Calculated properties

Calculations on the (10-11) hexagonal TmCo4B surface (P6/mmm, #191) (a half layer of Tm termination above Co) with r2SCAN yield a mean of the two principal surface stresses (tension positive) of 0.9 N/m.

With r2SCAN, we obtain for the (10-10) hexagonal Ni2Ga surface (P6_3/mmc, #194) (a half layer of Ni termination above NiGa) a γ_surf of 2.1 J m-2.

Calculations on the (101) CeMg2Si2-type BaPd2As2 surface (a half layer of Pd termination above As) with r2SCAN yield a γ_surf of 0.8 J m-2.

With r2SCAN, we obtain for the (001) tetragonal Sc6MgIn surface (P4/mmm, #123) (2 Sc termination above ScIn) a WF of 3.5 eV.

Calculations on Zr_{Hf}–Ba_{Hf} in m-HfO2 with PBE0 (remark: the host may rearrange around Ba_Hf–Zr_Hf(0)) yield a (0/-2) CTL above the VBM of 1.95 eV.

Calculations on interstitial H in ceria (CeO2) (Fm-3m) with HSE06 yield an emission FWHM at 300 K for hole capture in charge state 0 of 0.53 eV.

With r2SCAN, we obtain for the (010) orthorhombic ThAu surface (Cmcm, #63) (Th termination above Au) a mean of the two principal surface stresses (tension positive) of 0.9 N/m.

With r2SCAN+rVV10, we obtain for the random-alloy phase of Hf0.633Ti0.367S3 (P2_1/m, #11) a volume of 20 Å^3/atom.

Calculations on a self-trapped hole polaron in monoclinic CuAlTeSe (Cc, #9) with r2SCAN (remark: no self-trapped carrier was found) yield a polaron self-trapping energy of 0.00 eV.

Calculations on the (31-2) monoclinic ordered GeTe0.8Se0.2 surface (C2/m, #12) (Ge5Te4Se termination above Ge5Te4Se) with r2SCAN+rVV10 yield an out-of-plane displacement of outer germanium atoms (positive away from the slab centre) of -0.13 Å, an out-of-plane displacement of outer tellurium atoms (positive away from the slab centre) of 0.12 Å and an out-of-plane displacement of outer selenium atoms (positive away from the slab centre) of -0.10 Å.

Calculations on the (011) orthorhombic Sc3Ir4Al surface (Pmmm, #47) (ScIr termination above ScIr and IrAl) with r2SCAN yield a WF of 3.5 eV.

With r2SCAN, we obtain for the (001) β-BaP2O6 surface (O termination above O and P, from the bulk band edges) an EA of 1.4 eV.

Calculations on the (10-10) surface of ZrNiAl (P-62m) (ending in Zr over Ni) with r2SCAN yield a mean of the two principal surface stresses (tension positive) of 2.0 N/m.

Calculations on the vanadium self-interstitial in columbite-type MgV2O6 (Pbcn, #60) with r2SCAN with HSE06 band edges (remark: further charges may be stable) yield a number of unpaired electrons (q = +5) of 0.00, a number of unpaired electrons (q = +4) of 1, a number of unpaired electrons (q = +2) of 3, a number of unpaired electrons (q = +1) of 4 and a number of unpaired electrons (q = 0) of 5.

Calculations on the (011) orthorhombic LaPd5Si2 surface (Immm, #71) (a half layer of La termination above Pd) with r2SCAN yield a γ_surf of 1.7 J m-2.

With HSE06, we obtain for the point defect H_{i} in orthorhombic Sr2MgSb2 (Cmc2_1, #36) a (+1/-1) CTL above the VBM of 0.64 eV and a (+1/-1) CTL below the CBM of 0.72 eV.

With r2SCAN, we obtain for Mg_{Sc}–Al_{Sc} in cubic Sc2O3 (Ia-3, #206) (remark: the host may rearrange around Al_Sc–Mg_Sc(+1); the host may rearrange around Al_Sc–Mg_Sc(+2)) a (+2/+1) CTL above the VBM of -0.19 eV.

With r2SCAN+rVV10 with HSE06 band edges, we obtain for Te vacancy in Rb2TbScTe4 (P2/m) (site 2n at 0.28 0.5 0.31) (remark: further charges may be stable) a number of unpaired electrons (q = +2) of 0.00 and a number of unpaired electrons (q = +1) of 1.

With r2SCAN+rVV10 with HSE06 band edges, we obtain for N on Te's site in Bi3SbTe6 (R-3m) (site 6c at 0 0 0.21) an acceptor ionization energy (0/-1) of 0.00 eV and a (0/-1) CTL below the CBM of 0.71 eV.

Calculations on the (010) orthorhombic Pt5Ga3 surface (Cmmm, #65) (Pt3Ga termination above Ga) with r2SCAN yield a WF of 4.9 eV.

Calculations on the P–S antisite pair in trigonal Pd3P2S8 (P-3m1, #164) (charge: 0) with r2SCAN+rVV10 yield an antisite pair formation energy (nearby sites) of 3.04 eV.

With HSE06, we obtain for the (100) surface of SrYScTe4 (P2/m) (ending in half a plane of Sc over Te, from the bulk band edges) an EA of 3.2 eV.

Calculations on the (101) tetragonal RbPrTe4 surface (P4/nbm, #125) (Te termination above Te and RbPr, from the bulk band edges) with r2SCAN+rVV10 (remark: 4f levels left out) yield an E_vac − E_VBM of 3.9 eV.

Calculations on the (103) surface of Ba2PdO2F2 (I4/mmm) (ending in F over Ba) with r2SCAN yield a WF of 3.7 eV.